## hcp Ir in P63/mmc, (0001) surface, 11.1 Å film
DFT (r2SCAN) results
work function φ: 5.64 eV
expt.: Ir (Fm-3m): work function = 5.67 eV (one particular crystal face)

## rock salt CdS, (110) facet, 17.2 Å thick layer
DFT-LDA results
work function φ: 5.08 eV
expt.: CdS (P63mc): work function = 5.01 eV